Calculated properties

Compound & Symmetry & System & Method & Result \\
\hline
Ir$_{2}$Pd$_{3}$RuZn$_{6}$ & Cmmm, orthorhombic & - & vdW-DF-C09 & electronic DOS in a window of about ±0.4 eV centered on the Fermi energy 0.551 states/eV per atom \\
MgInZr8Ag2 & I4/mmm & - & DFT (r2SCAN) & electronic DOS in a window of about ±0.4 eV centered on the Fermi energy 0.801 states/eV per atom \\
In3SnPb2Sb3 & R3 & - & hybrid DFT (HSE06) & electronic DOS in a window of about ±0.4 eV centered on the Fermi energy 0.341 states/eV per atom; G$_{VRH}$ 17.47 GPa; isotropic Young's modulus in the Voigt–Reuss–Hill (VRH) scheme 44.18 GPa; frequency of the highest optical mode at Γ in the computed cell 129.7 cm⁻¹; mixing energy relative to InSnSb and InPbSb in the P3m1 structure 4.166 meV atom⁻¹; Poisson's ratio from the Hill-averaged bulk and shear moduli 0.264 \\
AuOsRuSc$_{3}$ & I4/mmm, tetragonal & - & vdW-DF2 & electronic DOS in a window of about ±0.4 eV centered on the Fermi energy 0.444 states/eV per atom \\
CaCo$_{2}$Ge$_{2}$Lu & C2/m, monoclinic & - & DFT (r2SCAN) & electronic DOS in a window of about ±0.4 eV centered on the Fermi energy 0.758 states/eV per atom; frequency of the highest optical mode at Γ in the computed cell 244.1 cm⁻¹ \\
As$_{2}$GeSnTe$_{4}$Ti$_{4}$ & I$\bar{4}$2m, tetragonal & external pressure of 3 GPa & r2SCAN+D3(BJ) & electronic DOS in a window of about ±0.4 eV centered on the Fermi energy 0.469 states/eV per atom \\
AlCo$_{2}$Ni & P4/mmm, tetragonal & - & PBEsol+SOC & electronic DOS in a window of about ±0.4 eV centered on the Fermi energy 1.137 states/eV per atom; maximum local spin moment 1.370 μB; maximum absolute m$_{orb}$ over all atomic sites 0.077 μB \\
Fe$_{2}$PdTi$_{3}$ & P4/mmm, tetragonal & - & HSEsol & electronic DOS in a window of about ±0.4 eV centered on the Fermi energy 0.329 states/eV per atom \\